amorphous In-Ga-Zn oxide (In:Ga:Zn = 4:1:1), O atom (bonded to 2 In and 1 Ga; 2.81 Å from the defect) at an O vacancy (charge 0; the missing O was bonded to 2 In and 2 Ga; nearest metals Ga at 1.5 Å, Ga at 1.7 Å, In at 2.3 Å, In at 2.4 Å and Ga at 3.4 Å) | LAK on r2SCAN geometries (remark: such values missed their lab check; a learned potential made the glass; the structure isn't a minimum in HSE06) | quadrupole coupling C_Q of ¹⁷O: 3.81 MHz